First-principles data

AgAlSeSO₈ (space group C2/m), C2/m ordered phase, 0% dissimilar pairs
functional: DFT (PBEsol)
formation energy: -1.4 eV per atom

Sc2FeAl4Sn2 (space group I4/mmm)
functional: HSE06 hybrid DFT
formation energy: -0.4 eV per atom

Ti2CoNi (space group I4/mmm)
functional: PET-OMat-S (machine-learned potential)
formation energy: -0.2 eV per atom

Ba₂IrAu (space group R3m)
functional: PET-OMat-S (machine-learned potential)
formation energy: -0.3 eV per atom

Fe₅Ga₇ (space group I4mm)
functional: DFT (PBEsol)
formation energy: -0.1 eV per atom

TaHf₇ (space group I4/mmm)
functional: PET-MAD-S 1.6 (machine-learned potential)
remark: doubtful: the cells may differ in a second way, such as a distortion that only some of them made, so their differences needn't come from the stated change
formation energy: 0.2 eV per atom

GdSiO (space group R3̄m)
functional: HSE06 hybrid DFT
remark: doubtful: it includes the strain energy of another functional's geometry
formation energy: -2.2 eV per atom

MnGaO₃ (space group P6₃/mmc)
functional: DFT (PBEsol)
formation energy: -1.7 eV per atom

Zr₆Co₄Si₃Ge₃ (space group Amm2)
functional: BEEF-vdW
remark: doubtful: it includes the strain energy of another functional's geometry
formation energy: -0.8 eV per atom

Nb₄ZrC₃ (space group P6₃/mmc)
functional: DFT (PBEsol)
formation energy: -0.5 eV per atom

SrIrIn (space group Pnma)
functional: MACE-MPA-0 (machine-learned potential)
formation energy: -0.4 eV per atom

Zr₂InB (space group R3̄m)
functional: PBEsol+SOC
formation energy: -0.5 eV per atom